Computed values

- InGaZnO4 in the amorphous phase, In atom (bonded to 5 O; to 6 O without the defect; 2.55 Å from the defect) at an O vacancy with one H 2.4 Å away (charge -1; as H on metal; the missing O was bonded to 3 In and 1 Ga; the metals nearest to the vacant site are Ga at 1.4 Å, In at 1.9 Å, In at 2.1 Å, In at 2.5 Å and Ga at 3.4 Å): HSE06 on r2SCAN geometries (remark: such values missed their lab check, which had only other elements; a learned potential made the glass; it may ionize in a larger cell; metals trap two of the electrons, and in HSE06 such forms are almost never as stable as charge +1; the sign means little, as η is near 1) ¹¹⁵In C_Q 167 MHz
- a-InGaZnO (In:Ga:Zn = 4:1:1), In atom (bonded to 4 O and 1 H; to 5 O without the defect; 2.04 Å from the defect) at an O vacancy holding two H (charge 0; as two H on metals; the missing O was bonded to 4 In; nearest metals In at 2.1 Å, In at 2.2 Å, In at 2.3 Å, In at 2.4 Å and Ga at 3.2 Å): HSE06 on r2SCAN geometries (remark: such values missed their lab check, which had only other elements; a learned potential made the glass; the sign means little, as η is near 1) ¹¹⁵In C_Q 146 MHz
- amorphous In-Ga-Zn oxide (In:Ga:Zn = 1:2:1), In atom (bonded to 4 O; to 5 O without the defect; 2.75 Å from the defect) at an O vacancy (charge +2; the missing O was bonded to 1 In, 1 Ga and 1 Zn; nearest metals Zn at 2.5 Å, In at 2.8 Å, Ga at 2.9 Å, Ga at 3.2 Å and Zn at 3.3 Å): r²SCAN (remark: such values missed their lab check, which had only other elements; a learned potential made the glass) ¹¹⁵In C_Q -268 MHz, η (EFG) 0.52
- non-crystalline In-Zn oxide of metal composition In:Zn = 1:2, In atom (bonded to 6 O; 3.89 Å from the defect) at an O vacancy (charge 0; the missing O was bonded to 2 In and 2 Zn; nearest metals In at 1.7 Å, Zn at 2.1 Å, Zn at 2.4 Å, In at 2.6 Å and Zn at 3.2 Å): r²SCAN (remark: such values missed their lab check, which had only other elements; a learned potential made the glass; it may ionize in a larger cell) ¹¹⁵In C_Q 148 MHz, η (EFG) 0.40
- a-InGaZnO (In:Ga:Zn = 3:2:1), In atom (bonded to 6 O at 2.06 to 2.41 Å), melt-quench model no. 8, without defects: r2SCAN with semicore states (remark: such values missed their lab check, which had only other elements; a learned potential made the glass) ¹¹⁵In C_Q -279 MHz
- amorphous In-Zn oxide (In:Zn = 1:1), In atom (bonded to 5 O; 3.12 Å from the defect) at interstitial H (charge +1; as a hydroxyl; nearest metals Zn at 2.3 Å, Zn at 2.3 Å, Zn at 2.6 Å, In at 2.6 Å and In at 2.8 Å): HSE06 on r2SCAN geometries (remark: such values missed their lab check, which had only other elements; a learned potential made the glass) ¹¹⁵In C_Q 301 MHz
- a-InGaZnO (In:Ga:Zn = 3:1:1), In atom (bonded to 6 O at 2.08 to 2.52 Å), melt-quench model no. 8, without defects: r2SCAN with semicore states (remark: such values missed their lab check, which had only other elements; a learned potential made the glass) ¹¹⁵In C_Q 212 MHz
- amorphous In-Ga-Zn oxide (In:Ga:Zn = 1:4:1), In atom (bonded to 5 O; to 6 O without the defect; 3.96 Å from the defect) at an O vacancy (charge +2; the missing O was bonded to 2 Ga and 1 Zn; nearest metals Zn at 2.0 Å, Ga at 2.4 Å, Ga at 3.0 Å, Zn at 3.5 Å and In at 3.6 Å): r²SCAN (remark: such values missed their lab check, which had only other elements; a learned potential made the glass) ¹¹⁵In C_Q 170 MHz, η (EFG) 0.18